First-principles data

We ran r2SCAN on cubic Nb₃Ag (Pm3̄n, no. 223) (remark: the magnetic order is undecided) and found that its largest atomic moment is 0.14 μB, its magnetisation is 0.12 T, its size of the spin polarisation at Fermi level is 11 % and its lead of parallel spins over the best other order is 3 meV per magnetic atom.

When triclinic GdAg₈CuHg₁₄Ga₈S₃₂ (P1, no. 1) is calculated with r2SCAN (remark: the magnetic order is undecided), the largest atomic moment is 6.97 μB, the magnetisation is 0.05 T and the lead of parallel spins over the best other order is 0.0 meV per magnetic atom.

When rhombohedral Y₈C₃N (R3̄m, no. 166) is calculated with r2SCAN+rVV10, the largest atomic moment is 0.04 μB, the magnetisation is 0.06 T and the size of the spin polarisation at Fermi level is 4 %.

We ran r2SCAN on tetragonal LiMo₂O₆ (P4₂/mnm, no. 136) (remark: the magnetic order is undecided) and found that its largest atomic moment is 0.13 μB, its magnetisation is 0.05 T, its size of the spin polarisation at Fermi level is 29 % and its lead of parallel spins over the best other order is 3 meV per magnetic atom.

We ran r2SCAN on tetragonal Sr₄ON₂ (I4/mmm, no. 139) and found that its largest atomic moment is 0.45 μB, its magnetisation is 0.11 T, its size of the spin polarisation at Fermi level is 62 % and its lead of parallel spins over the best other order is 39.9 meV per magnetic atom.

When orthorhombic Li₇SrCo₁₀Al₁₂ (Amm2, no. 38) is calculated with r2SCAN (remark: the magnetic order is undecided), the largest atomic moment is 0.90 μB, the magnetisation is 0.07 T and the size of the spin polarisation at Fermi level is 7 %.

We ran r2SCAN on trigonal ScMg₅ (P3m1, no. 156) (remark: the magnetic order is undecided) and found that its largest atomic moment is 0.14 μB, its magnetisation is 0.02 T and its size of the spin polarisation at Fermi level is 4 %.

We ran r2SCAN+rVV10 on triclinic GdVSb₁₇As₅S₃₆ (P1, no. 1) (remark: the magnetic order is undecided) and found that its largest atomic moment is 6.98 μB, its magnetisation is 0.07 T and its lead of parallel spins over the best other order is 0.0 meV per magnetic atom.

We ran r2SCAN on triclinic Na₇EuBe₈SiO₄(AsO₄)₇ (P1, no. 1) (remark: the magnetic order is undecided) and found that its largest atomic moment is 6.71 μB, its magnetisation is 0.12 T and its lead of parallel spins over the best other order is 0.0 meV per magnetic atom.

When cubic KSr₃Ir₂Ta₂O₁₂ (Pn3̄, no. 201) is calculated with r2SCAN, the largest atomic moment is 0.23 μB, the magnetisation is 0.05 T, the size of the spin polarisation at Fermi level is 77 % and the lead of parallel spins over the best other order is 9 meV per magnetic atom.

We ran r2SCAN on orthorhombic GdSn₂₃O₄₇F (Amm2, no. 38) (remark: the magnetic order is undecided) and found that its largest atomic moment is 6.79 μB, its magnetisation is 0.09 T and its lead of parallel spins over the best other order is 0.0 meV per magnetic atom.

We ran r2SCAN+rVV10 on MnHg8P14S (Cm) and found that its largest atomic moment is 3.97 μB, its magnetisation is 0.00 T, its size of the spin polarisation at Fermi level is 0.00 % and its lead of parallel spins over the best other order is -12 meV per magnetic atom.